{"compound": "isolated Co adatom on one Pd layer pseudomorphic with Ru(0001)", "method": "r2SCAN+rVV10", "remark": "the added element's arrangement is assumed", "distance to the nearest Pd atom (at the easiest hop's saddle) [Å]": 2.39, "height above the clean surface's outermost atom (at the easiest hop's saddle) [Å]": 1.90, "Bader charge (at the easiest hop's saddle) [e]": 0.44, "magnitude of its Hirshfeld spin moment (at the easiest hop's saddle) [μB]": 2.50}
{"compound": "a single Ru adatom on one layer of pseudomorphic Pd on Cu(100)", "method": "r2SCAN+rVV10", "remark": "probably depends on the cell's size; the added element's arrangement is assumed", "distance to the nearest Pd atom (at the easiest hop's saddle) [Å]": 2.44, "height above the clean surface's outermost atom (at the easiest hop's saddle) [Å]": 1.79, "Bader charge (at the easiest hop's saddle) [e]": 0.40, "magnitude of its Hirshfeld spin moment (at the easiest hop's saddle) [μB]": 3.02}
{"compound": "single Mo adatom on 2 ML pseudomorphic Pd/Mo(110)", "method": "r2SCAN+rVV10", "remark": "a lower site may have been missed; the adatom is metastable, as it's lower once it enters or rearranges the surface; the adatom is partly embedded, or the surface buckles under it; the added element's arrangement is assumed", "distance to the nearest Pd atom (at its lowest site) [Å]": 2.35, "height above the clean surface's outermost atom (at its lowest site) [Å]": 1.24, "Bader charge (at its lowest site) [e]": 0.90, "magnitude of its Hirshfeld spin moment (at its lowest site) [μB]": 1.36}